Within TM, tetragonal ZnCs2Cl4F (space group #123) is found to have a density of states within about 0.4 eV of the Fermi level of 1.580 states/eV per atom.
A neutral Pt vacancy (site 4 of 4) in Ti2Pt9In (space group P4/mmm) (24-atom cell) was studied in rSCAN, where its density of states within about 0.4 eV of the Fermi level equals 0.416 states/eV per atom.
Within HSE06, Rb2NaBi (space group Cmcm) is found to have a calculated band gap of 0.36 eV.
Within r2SCAN, YNi2CuGa4 (space group R-3m) is found to have a volume of 15.3 Å³/atom.
Within r2SCAN, monoclinic Zn4SiGe3O12 (space group #8) is found to have a density of 4.464 g/cm³, a mean distance to the nearest neighbour of 1.760 Å, a lattice constant a of 13.54 Å, a lattice constant b of 5.658 Å, a lattice constant c of 9.476 Å and a β of the conventional cell of 134.2 °.
Sulfur replacing tellurium (S_Te) (next to 3 W) in triclinic MoW3Se5Te3 (space group #1) (1 in 12) was studied in r2SCAN+rVV10, where its lattice constant a equals 3.373 Å, its lattice constant b equals 5.833 Å, its lattice constant c equals 14.11 Å, its mean distance from the doped site to its 3 nearest neighbours equals 2.415 Å and its change in volume per atom equals -0.910 %.
Within MACE-MPA-0 (machine-learned potential), a neutral germanium vacancy defect (Vac_Ge) (site 3 of 4) in trigonal Sn7Ge4Si (space group #156) (36-atom cell, from the pure elements) is found to have a formation energy of 0.86 eV.
Within r2SCAN, a neutral palladium vacancy defect (Vac_Pd) in triclinic Ag2PdF5 (space group #2) (32-atom cell) is found to have a mean outward shift of the defect site's first shell of neighbours of 0.384 Å and a largest shift of a host atom of 0.966 Å.
Lithium replacing zinc (Li_Zn) (site 4 of 5) in orthorhombic Zn7CuSr2 (space group #21) (1 in 21) was studied in r2SCAN, where its lattice constant a equals 6.169 Å, its lattice constant b equals 6.216 Å, its lattice constant c equals 10.38 Å, its mean distance from the doped site to its 5 nearest neighbours equals 2.664 Å and its change in volume per atom equals 0.762 %.
The (100) surface of Cd2ZnS3 (space group Pmn21) (8.0 Å film) was studied in HSE06, where its electron affinity equals 3.79 eV.
Within SevenNet-l3i5 (machine-learned potential), cubic Fe5Mn3Nb8 (space group #221) is found to have a volume of 14.4 Å³/atom.
Within rVV10, lanthanum replacing hafnium (La_Hf) (site 2 of 2) in trigonal SnTaHf2S8 (space group #156) (1 in 8) is found to have a density of states within about 0.4 eV of the Fermi level of 0.296 states/eV per atom.
The (11-20) surface plane of trigonal AlCaSiH (space group #156) (10.3 Å film) was studied in HSE06, where its calculated smallest direct gap equals 1.396 eV.
triclinic TiZrTe6 (space group #2) was studied in r2SCAN+D3(BJ), where its density equals 6.638 g/cm³, its mean distance to the nearest neighbour equals 2.837 Å, its lattice constant a equals 7.012 Å, its lattice constant b equals 7.034 Å, its lattice constant c equals 10.81 Å and its mean distance from Zr to its 8 nearest neighbours equals 2.994 Å.
Within HSE06, a neutral indium vacancy defect (Vac_In) (next to 4 As) in tetragonal In3AgAs2S2 (space group #115) (32-atom cell, from the pure elements) (remark: doubtful: it includes the strain energy of another functional's geometry) is found to have a formation energy of 4.49 eV.
Within r2SCAN, the (100) surface plane of tetragonal Cs2GeF2Cl4 (space group #139) (7.0 Å film) is found to have a surface energy of 0.11 J/m2.